Relaxed structures from a DFT study of Mg on Ga's site at the Ga core of the 30° Shockley partial in GaSb (F-43m)

They can include metastable forms and reference structures, such as a clean host or a free molecule. Learned potentials proposed many of the starting structures, and made any amorphous part.

The defect in the dipole's cell (Ga287MgSb288, charge -1), relaxed in r2SCAN:
576
Lattice="23.1983 -21.2788 1.0439 21.9976 21.2788 -0.9209 0 0 17.3492" pbc="T T T"
Sb 13.516 10.183 -0.387
Ga 31.074 11.066 -0.315
Sb 18.607 6.636 -0.196
Sb 26.132 6.62 -0.16
Ga 21.118 7.51 -0.161
Ga 28.628 7.5 -0.218
Sb 21.088 10.165 -0.177
Sb 28.592 10.153 -0.225
Ga 16.046 11.048 -0.245
Ga 23.595 11.045 -0.171
Sb 16.076 13.709 -0.216
Ga 26.094 14.587 -0.166
Sb 23.708 3.083 -0.073
Ga 18.673 3.984 -0.124
Ga 26.204 3.966 -0.098
Sb 23.594 13.702 -0.135
Ga 18.597 14.594 -0.144
Sb 26.122 17.244 -0.089
Sb 18.665 17.251 -0.06
Ga 21.187 18.151 -0.029
Sb 14.019 -0.48 0.149
Ga 23.827 0.43 0.056
Ga 16.46 0.451 0.059
Ga 14.035 -3.143 0.304
Ga 29.053 -3.104 0.271
Sb 31.686 -7.507 0.437
Sb 34.212 -3.884 0.439
Ga 11.608 -6.828 0.5
Ga 34.206 -6.564 0.541
Sb 11.627 -4.214 0.507
Sb 9.076 -7.58 0.639
Ga 6.609 -3.127 0.769
Ga 36.763 -3.033 0.917
Sb 6.656 -0.449 0.93
Ga 4.221 0.482 1.04
Sb 44.628 -0.463 1.182
Ga 42.158 0.441 1.244
Sb 4.568 3.124 1.301
Sb 36.928 -0.382 1.358
Ga 7.122 3.991 1.372
Sb 7.179 6.652 1.478
Ga 37.318 4.041 1.605
Sb 37.35 6.684 1.65
Ga 9.716 7.503 1.693
Sb 12.361 3.047 1.831
Sb 34.823 3.231 1.815
Ga 32.347 7.592 1.817
Sb 32.332 10.225 1.837
Ga 12.257 11.099 1.756
Ga 14.867 3.978 1.95
Sb 14.812 6.637 1.864
Sb 29.883 6.636 1.947
Sb 17.315 10.17 1.936
Sb 10.371 -0.673 2.001
Ga 29.948 3.977 2.014
Sb 22.375 6.623 2.017
Ga 17.332 7.514 1.959
Ga 24.878 7.502 2.008
Sb 24.843 10.156 1.995
Ga 27.342 11.036 1.952
Ga 19.831 11.05 1.99
Sb 19.845 13.707 2.026
Sb 27.332 13.688 1.984
Ga 22.355 14.593 2.046
Sb 19.941 3.091 2.069
Sb 27.46 3.087 2.079
Ga 22.444 3.97 2.083
Sb 22.409 17.25 2.132
Ga 24.914 18.15 2.11
Sb 25.104 -0.457 2.23
Sb 32.503 -0.436 2.155
Ga 20.093 0.442 2.244
Ga 27.587 0.432 2.203
Ga 22.766 -17.266 2.343
Sb 17.606 -0.448 2.289
Ga 12.737 0.44 2.262
Sb 20.268 -18.169 2.373
Sb 22.832 -14.611 2.426
Ga 25.341 -13.725 2.439
Ga 22.823 -6.644 2.442
Sb 22.762 -3.99 2.374
Ga 17.751 -3.102 2.396
Ga 25.264 -3.109 2.381
Ga 17.842 -13.714 2.488
Sb 17.848 -11.063 2.518
Sb 25.365 -11.067 2.472
Ga 20.345 -10.18 2.471
Ga 27.88 -10.186 2.52
Sb 20.322 -7.526 2.456
Sb 27.873 -7.528 2.495
Ga 15.311 -6.66 2.535
Sb 15.27 -4.005 2.482
Sb 30.347 -3.979 2.484
Ga 32.859 -3.052 2.539
Ga 30.389 -6.638 2.578
Ga 10.337 -3.262 2.613
Ga 34.804 0.713 2.642
Sb 32.941 -11.097 2.687
Ga 12.847 -10.219 2.661
Sb 12.832 -7.576 2.694
Sb 35.476 -7.502 2.743
Ga 7.824 -6.71 2.824
Sb 7.841 -4.068 2.883
Ga 38.011 -6.651 2.978
Ga 8.117 0.456 2.99
Sb 38.064 -3.99 3.057
Ga 40.616 -3.126 3.158
Sb 3.073 -0.461 3.217
Ga 0.606 0.455 3.28
Sb 40.895 -0.47 3.38
Ga 38.42 0.387 3.458
Sb 8.434 3.071 3.527
Sb 38.539 3.08 3.72
Ga 36.11 7.551 3.841
Ga 10.999 3.888 3.923
Sb 10.995 6.577 3.894
Ga 33.631 4.169 3.986
Sb 33.585 6.779 3.982
Ga 13.516 7.504 4.006
Sb 13.518 10.181 3.953
Ga 31.085 11.072 4.027
Sb 18.601 6.627 4.144
Ga 28.632 7.516 4.12
Sb 28.595 10.169 4.113
Ga 16.042 11.061 4.089
Sb 16.063 13.725 4.117
Sb 16.151 3.092 4.163
Sb 31.21 3.091 4.169
Ga 18.667 3.972 4.219
Ga 26.202 3.969 4.24
Sb 26.138 6.625 4.177
Ga 21.113 7.507 4.179
Sb 21.089 10.163 4.161
Ga 23.597 11.046 4.168
Sb 23.606 13.704 4.202
Ga 18.587 14.596 4.196
Ga 26.11 14.593 4.172
Sb 26.161 17.253 4.247
Ga 31.284 0.407 4.343
Sb 23.71 3.087 4.263
Sb 18.644 17.253 4.286
Ga 21.163 18.151 4.311
Sb 21.378 -0.452 4.403
Sb 28.806 -0.452 4.409
Ga 16.292 0.448 4.429
Ga 23.858 0.435 4.386
Sb 24.004 -18.16 4.504
Ga 26.522 -17.258 4.522
Ga 21.503 -3.104 4.533
Sb 13.791 -0.474 4.544
Ga 19.021 -17.277 4.56
Sb 19.079 -14.618 4.638
Sb 26.595 -14.602 4.611
Ga 21.578 -13.727 4.603
Sb 21.595 -11.068 4.637
Ga 24.101 -10.184 4.637
Sb 24.085 -7.528 4.619
Ga 19.07 -6.646 4.626
Ga 26.595 -6.649 4.649
Sb 19.013 -3.993 4.563
Sb 26.54 -3.994 4.572
Ga 14.008 -3.123 4.645
Ga 29.049 -3.098 4.617
Ga 29.118 -13.721 4.679
Sb 29.156 -11.057 4.703
Ga 16.6 -10.185 4.698
Sb 16.578 -7.535 4.689
Sb 14.116 -11.091 4.793
Ga 31.682 -10.174 4.827
Sb 31.697 -7.497 4.773
Ga 11.545 -6.649 4.848
Sb 34.247 -3.876 4.775
Ga 34.22 -6.56 4.872
Sb 11.522 -3.978 4.861
Sb 9.066 -7.562 4.98
Ga 6.671 -3.141 5.102
Ga 36.823 -3.078 5.233
Sb 6.929 -0.475 5.208
Ga 34.906 0.703 5.162
Ga 4.433 0.455 5.333
Sb 44.53 -0.459 5.536
Ga 42.054 0.446 5.607
Sb 4.598 3.113 5.628
Sb 37.2 -0.46 5.653
Ga 7.138 3.985 5.691
Sb 7.192 6.649 5.802
Ga 37.348 4.051 5.911
Sb 37.361 6.691 5.988
Ga 9.723 7.505 6.023
Sb 34.875 3.201 6.076
Ga 12.256 11.105 6.092
Sb 12.322 3.029 6.188
Sb 14.799 6.622 6.208
Ga 32.35 7.583 6.181
Sb 32.334 10.218 6.183
Ga 14.847 3.955 6.296
Ga 29.943 3.978 6.32
Sb 29.88 6.636 6.281
Ga 17.322 7.506 6.294
Ga 24.878 7.501 6.345
Sb 17.31 10.166 6.266
Sb 24.841 10.155 6.334
Ga 19.828 11.046 6.325
Ga 27.34 11.031 6.295
Sb 27.325 13.682 6.331
Sb 32.761 -0.369 6.441
Sb 19.947 3.091 6.407
Sb 27.456 3.086 6.414
Ga 22.448 3.971 6.421
Sb 22.377 6.624 6.355
Sb 19.846 13.704 6.358
Ga 22.357 14.594 6.377
Ga 24.921 18.158 6.432
Ga 20.116 0.442 6.545
Sb 22.414 17.251 6.456
Sb 17.638 -0.454 6.562
Sb 25.086 -0.459 6.582
Ga 27.566 0.431 6.564
Sb 20.25 -18.166 6.715
Ga 22.756 -17.265 6.684
Sb 22.762 -3.99 6.716
Ga 17.752 -3.107 6.72
Ga 25.264 -3.109 6.72
Sb 22.826 -14.608 6.765
Ga 17.851 -13.71 6.822
Ga 25.335 -13.715 6.778
Sb 25.368 -11.058 6.809
Ga 20.347 -10.178 6.812
Sb 20.322 -7.524 6.799
Sb 27.887 -7.513 6.832
Ga 22.822 -6.644 6.783
Sb 15.273 -4.011 6.801
Sb 30.38 -3.951 6.816
Ga 12.569 0.424 6.764
Sb 17.851 -11.059 6.858
Ga 27.885 -10.174 6.86
Ga 15.317 -6.665 6.86
Ga 30.407 -6.616 6.913
Ga 32.9 -3.007 6.865
Sb 32.943 -11.094 7.023
Ga 12.847 -10.226 6.96
Sb 12.836 -7.585 6.957
Sb 35.473 -7.496 7.085
Ga 10.306 -3.256 7.14
Ga 7.816 -6.717 7.174
Ga 38.007 -6.65 7.326
Sb 7.816 -4.079 7.261
Sb 38.054 -3.991 7.423
Ga 40.598 -3.117 7.508
Sb 3.12 -0.451 7.471
Ga 0.645 0.457 7.549
Ga 7.944 0.483 7.498
Sb 10.293 -0.665 7.754
Sb 40.811 -0.456 7.766
Ga 38.332 0.47 7.893
Sb 8.395 3.095 7.884
Sb 38.516 3.134 8.076
Sb 10.985 6.585 8.236
Ga 36.106 7.561 8.179
Ga 10.977 3.9 8.273
Ga 33.651 4.02 8.305
Sb 33.617 6.675 8.299
Ga 13.509 7.508 8.345
Sb 13.516 10.185 8.29
Ga 16.045 11.052 8.423
Ga 31.073 11.068 8.362
Sb 16.073 13.712 8.449
Sb 16.169 3.089 8.499
Sb 31.186 3.113 8.493
Sb 18.605 6.638 8.48
Sb 26.131 6.62 8.516
Ga 21.117 7.512 8.516
Ga 28.629 7.497 8.461
Sb 21.086 10.167 8.5
Sb 28.593 10.151 8.451
Ga 23.593 11.047 8.506
Sb 23.592 13.703 8.542
Ga 18.594 14.596 8.528
Ga 26.092 14.589 8.511
Ga 31.408 0.464 8.597
Sb 23.71 3.083 8.603
Ga 18.672 3.985 8.552
Ga 26.207 3.966 8.579
Sb 26.12 17.245 8.589
Sb 18.661 17.253 8.614
Ga 21.183 18.153 8.642
Sb 28.906 -0.444 8.698
Ga 23.826 0.429 8.734
Ga 16.459 0.452 8.736
Sb 24.011 -18.16 8.832
Ga 26.53 -17.261 8.847
Sb 14.017 -0.48 8.825
Sb 21.336 -0.451 8.751
Ga 19.016 -17.271 8.906
Sb 26.599 -14.605 8.939
Ga 21.576 -13.724 8.943
Sb 18.999 -3.988 8.902
Sb 26.554 -3.985 8.906
Ga 21.492 -3.103 8.87
Ga 29.067 -3.092 8.947
Sb 19.077 -14.612 8.98
Ga 29.125 -13.731 9.009
Sb 21.6 -11.067 8.975
Sb 29.157 -11.065 9.038
Ga 16.589 -10.187 9.036
Ga 24.105 -10.18 8.975
Sb 16.563 -7.534 9.029
Sb 24.093 -7.524 8.955
Ga 19.057 -6.643 8.965
Ga 26.604 -6.641 8.983
Ga 14.035 -3.143 8.979
Sb 14.093 -11.067 9.13
Sb 31.693 -7.497 9.113
Sb 34.233 -3.869 9.121
Ga 31.68 -10.174 9.163
Ga 11.608 -6.828 9.175
Ga 34.212 -6.552 9.214
Sb 11.627 -4.214 9.183
Sb 9.076 -7.579 9.315
Ga 6.607 -3.125 9.447
Ga 36.792 -3.031 9.584
Sb 6.653 -0.448 9.607
Ga 4.217 0.483 9.716
Sb 44.622 -0.46 9.842
Ga 42.152 0.444 9.899
Sb 36.965 -0.39 9.988
Sb 4.566 3.124 9.976
Ga 7.121 3.992 10.047
Sb 7.179 6.653 10.152
Ga 37.299 4.042 10.287
Sb 37.351 6.684 10.327
Ga 9.715 7.505 10.367
Ga 12.254 11.107 10.431
Sb 12.36 3.048 10.506
Sb 34.829 3.182 10.481
Sb 14.811 6.639 10.539
Ga 32.362 7.568 10.474
Sb 32.338 10.206 10.5
Ga 14.867 3.979 10.625
Sb 29.892 6.624 10.618
Ga 17.33 7.519 10.633
Sb 17.311 10.177 10.61
Ga 27.342 11.035 10.627
Sb 10.369 -0.673 10.68
Sb 19.943 3.092 10.744
Sb 27.471 3.084 10.749
Ga 29.965 3.963 10.696
Sb 22.375 6.624 10.693
Ga 24.878 7.502 10.684
Sb 24.843 10.156 10.67
Ga 19.828 11.054 10.665
Sb 19.839 13.712 10.702
Sb 27.331 13.687 10.659
Ga 22.35 14.597 10.721
Sb 32.576 -0.405 10.83
Ga 22.446 3.97 10.757
Sb 22.402 17.254 10.807
Ga 24.908 18.152 10.785
Sb 25.128 -0.456 10.892
Ga 12.736 0.441 10.938
Ga 20.094 0.443 10.919
Ga 27.623 0.429 10.856
Sb 20.26 -18.167 11.05
Ga 22.761 -17.267 11.018
Sb 22.766 -3.988 11.046
Sb 17.607 -0.449 10.964
Sb 22.831 -14.611 11.1
Ga 25.34 -13.724 11.113
Sb 25.366 -11.066 11.146
Ga 20.345 -10.179 11.145
Sb 20.324 -7.525 11.129
Ga 22.825 -6.642 11.114
Ga 17.751 -3.102 11.07
Ga 25.268 -3.108 11.052
Ga 17.841 -13.713 11.164
Sb 17.849 -11.062 11.192
Ga 27.881 -10.183 11.194
Sb 27.877 -7.525 11.168
Ga 15.311 -6.662 11.209
Sb 15.271 -4.007 11.156
Sb 30.361 -3.97 11.157
Ga 32.869 -3.025 11.217
Ga 12.848 -10.222 11.334
Ga 30.392 -6.629 11.254
Ga 10.336 -3.262 11.289
Sb 32.94 -11.095 11.361
Sb 12.833 -7.58 11.367
Sb 35.472 -7.493 11.422
Ga 34.933 0.679 11.396
Ga 7.824 -6.711 11.5
Ga 38.013 -6.659 11.648
Sb 7.841 -4.068 11.56
Sb 38.07 -4.006 11.726
Ga 8.114 0.456 11.666
Ga 40.613 -3.118 11.833
Sb 3.058 -0.458 11.89
Sb 40.914 -0.466 12.04
Ga 0.586 0.454 11.954
Ga 38.437 0.382 12.107
Sb 8.433 3.071 12.202
Sb 38.515 3.077 12.406
Ga 36.108 7.552 12.517
Ga 10.998 3.888 12.598
Sb 10.994 6.578 12.568
Sb 33.588 6.765 12.645
Sb 13.516 10.184 12.627
Ga 33.652 4.151 12.66
Ga 13.514 7.506 12.681
Ga 31.092 11.058 12.694
Sb 16.151 3.092 12.837
Sb 18.6 6.63 12.818
Sb 26.143 6.621 12.849
Ga 28.64 7.51 12.79
Sb 21.088 10.165 12.835
Sb 28.599 10.164 12.785
Ga 23.596 11.048 12.842
Ga 16.04 11.064 12.766
Sb 16.057 13.728 12.797
Ga 26.108 14.594 12.845
Sb 23.715 3.086 12.935
Sb 31.225 3.076 12.852
Ga 18.667 3.974 12.892
Ga 26.21 3.965 12.91
Ga 21.112 7.508 12.853
Sb 23.604 13.706 12.875
Ga 18.581 14.601 12.873
Sb 26.158 17.254 12.921
Ga 31.308 0.385 13.027
Sb 18.636 17.258 12.965
Ga 21.156 18.154 12.989
Sb 21.389 -0.451 13.073
Sb 28.82 -0.456 13.072
Ga 16.292 0.447 13.103
Ga 23.874 0.434 13.051
Sb 23.998 -18.16 13.179
Ga 18.997 -17.282 13.238
Ga 26.518 -17.26 13.197
Sb 19.015 -3.992 13.236
Sb 26.538 -3.998 13.243
Ga 21.506 -3.103 13.205
Sb 13.792 -0.475 13.219
Sb 19.077 -14.62 13.314
Sb 26.593 -14.604 13.286
Ga 21.574 -13.729 13.277
Sb 21.593 -11.07 13.311
Ga 24.098 -10.186 13.31
Sb 24.082 -7.53 13.292
Ga 26.592 -6.653 13.32
Ga 19.072 -6.645 13.3
Ga 14.008 -3.125 13.319
Ga 29.045 -3.103 13.286
Ga 29.116 -13.722 13.353
Sb 29.154 -11.059 13.377
Ga 16.601 -10.183 13.373
Sb 16.58 -7.533 13.363
Sb 31.695 -7.498 13.448
Sb 14.117 -11.091 13.467
Ga 31.68 -10.173 13.501
Ga 11.546 -6.652 13.521
Ga 34.213 -6.538 13.548
Sb 11.522 -3.981 13.535
Sb 34.247 -3.853 13.462
Sb 9.07 -7.573 13.651
Ga 6.669 -3.141 13.776
Ga 36.856 -3.099 13.914
Sb 6.922 -0.475 13.883
Ga 4.423 0.454 14.007
Mg 34.903 0.631 14.054
Sb 44.517 -0.457 14.219
Sb 37.328 -0.53 14.314
Ga 42.035 0.442 14.292
Sb 4.595 3.112 14.302
Ga 7.136 3.984 14.365
Sb 7.19 6.648 14.477
Ga 37.32 4.075 14.597
Sb 37.371 6.71 14.664
Ga 9.721 7.504 14.697
Sb 34.854 3.263 14.803
Ga 32.356 7.572 14.848
Ga 12.253 11.106 14.766
Sb 12.321 3.029 14.862
Sb 14.799 6.622 14.881
Sb 17.309 10.167 14.943
Sb 32.336 10.211 14.856
Ga 14.847 3.955 14.969
Ga 29.947 3.974 14.99
Sb 22.379 6.623 15.027
Sb 29.883 6.633 14.955
Ga 17.322 7.507 14.97
Ga 24.882 7.499 15.016
Sb 24.843 10.153 15.005
Ga 19.827 11.047 15
Ga 27.342 11.03 14.965
Sb 19.845 13.705 15.032
Sb 27.326 13.681 15.002
Sb 19.949 3.091 15.079
Sb 27.459 3.085 15.088
Ga 22.45 3.969 15.092
Ga 22.355 14.595 15.051
Sb 22.413 17.252 15.13
Ga 24.919 18.158 15.107
Sb 17.642 -0.454 15.234
Sb 32.635 -0.426 15.221
Ga 20.122 0.442 15.215
Ga 27.572 0.43 15.224
Sb 25.091 -0.458 15.254
Sb 20.241 -18.17 15.388
Ga 22.746 -17.27 15.358
Sb 22.82 -14.614 15.44
Sb 22.763 -3.989 15.389
Ga 17.754 -3.107 15.394
Ga 25.264 -3.109 15.392
Ga 12.569 0.424 15.437
Ga 17.857 -13.696 15.497
Ga 25.328 -13.723 15.453
Sb 25.359 -11.068 15.483
Sb 17.856 -11.049 15.534
Ga 20.351 -10.172 15.486
Ga 27.874 -10.19 15.534
Sb 20.324 -7.52 15.474
Sb 27.867 -7.534 15.506
Ga 15.318 -6.665 15.534
Ga 22.824 -6.642 15.456
Sb 15.274 -4.011 15.476
Sb 30.343 -3.996 15.489
Ga 32.839 -3.04 15.546
Ga 12.847 -10.227 15.634
Sb 12.836 -7.585 15.631
Ga 30.382 -6.648 15.588
Sb 32.941 -11.096 15.697
Sb 35.467 -7.495 15.757
Ga 7.818 -6.723 15.844
Ga 10.307 -3.258 15.813
Sb 7.818 -4.083 15.933
Ga 38.003 -6.659 16.017
Sb 38.049 -4.003 16.119
Sb 3.114 -0.451 16.149
Ga 40.589 -3.115 16.192
Ga 0.638 0.455 16.229
Ga 7.943 0.482 16.17
Sb 10.293 -0.666 16.424
Sb 40.813 -0.456 16.478
Ga 38.324 0.455 16.57
Sb 8.395 3.094 16.558
Sb 38.511 3.125 16.741
Ga 10.977 3.9 16.947
Sb 10.984 6.585 16.91
Ga 36.104 7.567 16.852
Ga 33.627 4.07 16.979
Sb 33.604 6.712 17.002
Ga 13.509 7.506 17.019
Sb 16.17 3.089 17.172
Sb 31.176 3.117 17.176
Ga 31.311 0.462 17.291
Sb 21.337 -0.451 17.424
Sb 28.842 -0.454 17.402
Sb 24.009 -18.161 17.506
Ga 26.528 -17.263 17.521
Ga 21.493 -3.103 17.544
Ga 19.011 -17.277 17.582
Sb 26.597 -14.607 17.613
Ga 21.574 -13.727 17.619
Sb 21.597 -11.069 17.65
Sb 24.087 -7.528 17.631
Ga 19.058 -6.642 17.64
Sb 19 -3.987 17.577
Sb 26.542 -3.992 17.583
Sb 19.076 -14.616 17.654
Ga 29.123 -13.735 17.684
Sb 29.153 -11.069 17.712
Ga 16.59 -10.184 17.712
Ga 24.102 -10.184 17.651
Sb 16.564 -7.531 17.705
Ga 26.597 -6.648 17.659
Sb 14.093 -11.062 17.807
Ga 31.677 -10.181 17.839
